First-principles data

formula; case; method; remark; work function of the uncoated surface [eV]
bare Cu(111); ordered monolayer of the thiol C11H22S (R-SH → RS* + ½ H2, R = undec-10-enyl), 4.55 molecules per nm², 1 per cell; BEEF-vdW on rev-vdW-DF2 geometries; not checked against measurements; 4.98